- monoclinic TiZr2HfO8 (space group C2/m, No. 12), O-site F (F(O)) (next to 1 Hf and 2 Zr), substitution level 1/24: r²SCAN lattice constant a 9.592 Å, lattice constant b 6.389 Å, lattice constant c 4.816 Å, mean distance from the doped site to its 3 nearest neighbours 2.200 Å, change in volume per atom 1.149 %
- V3Mo2Cr4 (space group P-3m1), (10-10) surface, 10.8 Å film: HSE06 density of states within about 0.2 eV of the Fermi level 0.509 states/eV per atom
- tetragonal Ni5FeMn4(110) surface (space group P4/mmm, No. 123), 7.7 Å thick layer: PBEsol work function 4.63 eV
- cubic AgAuSb(110) surface (space group F-43m, No. 216), 18.2 Å thick layer: HSE06 (remark: doubtful: it includes the strain energy of another functional's geometry) surface energy 0.50 J/m²
- monoclinic Ag2Pt (space group P2/m, No. 10): MS-B86bl computed band gap 0.00 eV
- orthorhombic Al4Ba3(010) surface (space group Immm, No. 71), 12.7 Å thick layer: r²SCAN density of states within about 0.2 eV of the Fermi level 0.775 states/eV per atom
- triclinic AlCdCl4 (space group P-1, No. 2): r2SCAN+rVV10 computed band gap 3.28 eV
- orthorhombic PdHfSi2(010) surface (space group Pmc2_1, No. 26), 13.9 Å thick layer: PBEsol density of states within about 0.2 eV of the Fermi level 0.646 states/eV per atom
- rhombohedral MoZr2Ti2C5 (space group R3m, No. 160): r²SCAN lattice constant a 3.172 Å, lattice constant c 38.88 Å
- Sc5Rh6Ga (space group Immm), (001) surface, 13.3 Å film: r2SCAN+SOC (remark: doubtful: it includes the strain energy of another functional's geometry) surface energy 1.87 J/m²
- Cu2Au3, (001)-cut slab, film thickness ca. 13 Å, Miller indices {111} in the underlying tetragonal lattice, Ag substitution at the outermost Au positions: vdW-DF3-opt2 computed band gap 0.00 eV
- monoclinic MnSbO4 (space group P2/c, No. 13): HSE06 net moment 0.67 μB per atom
- monoclinic TbHO2(010) surface (space group P2_1/m, No. 11), 7.3 Å thick layer: HSE06 computed band gap 3.49 eV
- monoclinic Zn2Au2Ni(001) surface (space group C2/m, No. 12), 5.3 Å thick layer: r²SCAN mean distance to the nearest neighbour 2.487 Å, distance between the film's outermost nuclei 3.153 Å, shortest distance between two atoms 2.451 Å
- tetragonal Ag2BaF12 (space group P-4m2, No. 115): r2SCAN+D3(BJ) computed band gap 1.31 eV
- K2PbSnAs2 (space group P3m1): PBEsol elastic constant C13 15.59 GPa, elastic constant C33 35.07 GPa, elastic constant C44 15.03 GPa, Poisson's ratio (Hill average) 0.250, longitudinal speed of sound in a polycrystal 3.096 km/s, transverse speed of sound in a polycrystal 1.786 km/s
- monoclinic Mo2Ti6SiC3 (space group C2, No. 5), neutral Si-on-C antisite (Si(C)) (next to 1 Mo and 5 Ti), 24-atom supercell, elemental reference states: PBEsol defect formation energy 1.80 eV
- tetragonal ZnPt3V2 (space group P4/mmm, No. 123): r²SCAN energy of formation -0.63 eV per atom
- monoclinic AlGaIn2S6(010) surface (space group C2/c, No. 15), 7.8 Å thick layer: HSE03 computed smallest direct gap 1.763 eV
- Ba3Ti2O6 (space group I4/mmm), Sn substituting for Ti, 1 in 6: r2SCAN+SOC (remark: doubtful: the average over energy may be far from the value at the Fermi level itself, and can even change the other way) density of states within about 0.4 eV of the Fermi level 0.340 states/eV per atom
- monoclinic AgLaSrSe3 (space group P2_1/m, No. 11): r2SCAN+SOC mean electron mass 0.54 electron masses
- Ba2Mg4AgAuSi2 (space group Amm2): PET-MAD-S 1.6 (machine-learned potential) volume 24.8 Å³ per atom
- orthorhombic Hg4CdS2Se3(100) surface (space group Imm2, No. 44), 8.5 Å thick layer: LDA electron affinity 4.89 eV
- tetragonal Ga4V2Sc (space group I4/mmm, No. 139): PBEsol density of states within about 0.4 eV of the Fermi level 0.558 states/eV per atom